We ran DFT (r2SCAN) on ordered In<sub>0.75</sub>Ga<sub>0.25</sub>N (space group Cm) and found that its hole effective mass along [010] is 0.58 m0, its effective hole mass along a direction tilted 4° from the c axis is 1.7 m0 and its hole eff. mass (4° from bc-plane normal) is 2.2 m0.

We ran DFT (r2SCAN) on Hf (hafnium) (space group Im-3m) and found that its interband ε<sub>2</sub> at 0.5 eV is 78, its interband ε<sub>2</sub> at 0.75 eV is 20, its interband ε<sub>2</sub> at 1 eV is 7.9, its interband ε<sub>2</sub> at 1.25 eV is 5.9, its interband ε<sub>2</sub> at 1.5 eV is 5.4 and its interband ε<sub>2</sub> at 2 eV is 5.1.

We ran r²SCAN+rVV10 on C<sub>18</sub>H<sub>48</sub>Ge<sub>5</sub> (space group R3) and found that its ΔH<sub>f</sub> is -0.15 eV atom⁻¹.

When CsK<sub>2</sub>MnCl<sub>5</sub> (space group I4/mcm) is calculated with r²SCAN+U+rVV10, the average Bader charge of Cs is 0.86 e, the average Bader charge of K is 0.86 e, the average Bader charge of Mn is 1.38 e and the average Bader charge of Cl is -0.79 e.

We ran DFT (r2SCAN) on Sc6Co5Rh (space group Cmmm) and found that its magnetic moment at the Rh site is -0.14 μ_B.

When Ac2CoRhO6 (space group P21/c) is calculated with r²SCAN+U, the maximum ρλ over the transport axes is 438 ×10⁻¹⁶ Ω m² and the current spin polarization is -100 %.

When Ba<sub>2</sub>H<sub>2</sub>O (space group Ibam) is calculated with r²SCAN+rVV10, the electron density-of-states effective mass is 0.66 m0, the effective density of states in the conduction band at 300 K is 1.4e+19 cm^-3, the energy difference between the first and second conduction bands is 0.23 eV, the hole effective mass is 3.5 m0, the effective hole mass for density of states calculations is 6.3 m0 and the effective valence band density of states (300 K) is 4e+20 cm^-3.

We ran hybrid DFT (HSE06) on AgCrP2O7 (space group P21/c) and found that its computed electronic band gap is 4.71 eV.

When LiGaSnF6 (space group P312) is calculated with DFT (r2SCAN), the incompressibility is 66 GPa.

We ran DFT (r2SCAN) on Li<sub>2</sub>CrUSe<sub>4</sub> (space group P2/m) and found that its computed energy gap including spin-orbit interaction is 0.00 eV.

When Sc<sub>5</sub>Sn<sub>2</sub>Bi (space group I4/mcm) is calculated with DFT (r2SCAN), the magnetization is 0.14 T and the spin polarization ratio at the Fermi level is 65 %.

When Cr<sub>4</sub>RhIr (space group F-43m) is calculated with DFT (r2SCAN), the intraband plasma frequency is 3.91 eV, the v<sub>F</sub>,rms is 3.65 ×10⁵ m/s and the resistivity–mean free path product (ρλ) is 13.8 ×10⁻¹⁶ Ω m².

We ran DFT (r2SCAN) on Y2ScPtAu2In3 (space group Amm2) and found that its absorptive part ε<sub>2</sub> of the interband dielectric function averaged from 800 to 2500 nm is 23.

We ran r²SCAN+rVV10 shifted to the HSE06 gap on CsYZnSe<sub>3</sub> (space group Cmcm) and found that its n<sub>a</sub>(589 nm) is 2.45, its n<sub>b</sub>(589 nm) is 2.32 and its index of refraction along c at a wavelength of 589 nm is 2.46.

We ran DFT (r2SCAN) on HfRh<sub>5</sub>P (space group P4/mmm) and found that its ΔH<sub>f</sub> is -0.79 eV atom⁻¹.

We ran DFT (r2SCAN) on BaRu(BO3)2 (space group R-3c) and found that its V<sub>zz</sub> at the Ba nucleus is -6.15 ×10²¹ V/m², its asymmetry parameter of the electric field gradient at Ba is 0.00, its magnitude of the Ba quadrupole coupling constant is 35.1 MHz, its highest Ba NQR frequency is 17.5 MHz, its V<sub>zz</sub> at the Ru nucleus is -21.0 ×10²¹ V/m² and its asymmetry parameter of the electric field gradient at Ru is 0.00.

When Hf<sub>2</sub>TiAgC (space group P4/mmm) is calculated with DFT (r2SCAN), the V/N is 16.8 A^3/atom.

We ran DFT (r2SCAN) on CeGd<sub>4</sub>N<sub>5</sub> (space group I4/m) and found that its closest Ce–N contact distance is 2.47 Å and its closest Gd–N contact distance is 2.47 Å.

We ran DFT (r2SCAN) on SrYGe<sub>3</sub> (space group Cmcm) and found that its occupation n_4d per Y atom is 2.1, its centre of gravity of the occupied Y 4d states with respect to the Fermi energy is -2.45 eV, its occupation n_4s per Ge atom is 1.5, its centre of gravity of the occupied Ge 4s states with respect to the Fermi energy is -8.77 eV, its occupation n_4p per Ge atom is 3.1 and its centre of gravity of the occupied Ge 4p states with respect to the Fermi energy is -2.98 eV.

When CoNi7Cu4 (space group P-3m1) is calculated with DFT (r2SCAN), the V/N is 10.8 A^3/atom.

When ScMg<sub>3</sub>In<sub>4</sub> (space group I4/mmm) is calculated with DFT (r2SCAN), the ΔH<sub>f</sub> is -0.25 eV atom⁻¹.

We ran r²SCAN+rVV10 on TlAsO3 (space group R-3) and found that its energy separation between the two highest valence bands is 1.83 eV.

We ran r²SCAN+rVV10 on Ag<sub>2</sub>HgGeTe<sub>4</sub> (space group I-4) and found that its occupation n_4d per Ag atom is 9.9, its occupied Ag 4d band center relative to the valence band maximum is -4.08 eV, its occupation n_5d per Hg atom is 10, its occupied Hg 5d band center relative to the valence band maximum is -7.15 eV, its occupation n_4s per Ge atom is 1.4 and its occupied Ge 4s band center relative to the valence band maximum is -9.68 eV.

When Ca2Mg3Sn4 (space group Cmce) is calculated with DFT (r2SCAN), the ε<sub>1</sub> at 633 nm is -0.97 and the ε<sub>2</sub> at 633 nm is 9.9.

We ran r²SCAN+U shifted to the HSE06 gap on ZnNi<sub>2</sub>WO<sub>6</sub> (space group R3) and found that its RI (long-wavelength limit) is 2.21, its high-frequency dielectric constant ε<sub>∞</sub> is 4.89, its refractive index at 589 nm is 2.29, its long-wavelength refractive-index anisotropy is 0.077, its birefringence Δn at 589 nm is 0.086 and its Abbe value is 19.

We ran DFT (r2SCAN) on NbRh (space group Pmma) and found that its maximum ρλ over the transport axes is 8.42 ×10⁻¹⁶ Ω m².

We ran DFT (r2SCAN) on Ba<sub>2</sub>Pd<sub>4</sub>GeSb<sub>3</sub> (space group P-4m2) and found that its intraband plasma frequency is 4.10 eV, its v<sub>F</sub>,rms is 5.42 ×10⁵ m/s, its resistivity–mean free path product (ρλ) is 16.6 ×10⁻¹⁶ Ω m², its minimum plasma frequency is 2.43 eV, its maximum plasma energy ħω_p is 4.73 eV and its ρ<sub>0λ</sub> along the best axis is 12.8 ×10⁻¹⁶ Ω m².

We ran r²SCAN+rVV10 on Sc2PuBr6 (space group C2/m) and found that its net spin moment is 0.00 μB per atom.

When Y<sub>5</sub>Ga<sub>2</sub>Sb (space group I4/mcm) is calculated with DFT (r2SCAN), the reflectance (λ = 450 nm) is 34 %, the reflectance (λ = 550 nm) is 47 %, the reflectance (λ = 633 nm) is 50 % and the reflectance (λ = 650 nm) is 51 %.

When Sr<sub>3</sub>CaFe<sub>4</sub>O<sub>12</sub> (space group P4/mmm) is calculated with r²SCAN+U, the magnetization is 0.83 T and the spin polarization ratio at the Fermi level is 99 %.

When NiPdPtGa (space group F-43m) is calculated with DFT (r2SCAN), the average Bader charge of Ni is 0.29 e, the average Bader charge of Pd is -0.30 e, the average Bader charge of Pt is -0.79 e and the average Bader charge of Ga is 0.80 e.

We ran r²SCAN+rVV10 on cubic rubidium hexabromotellurate and found that its V/N is 34.0 A^3/atom.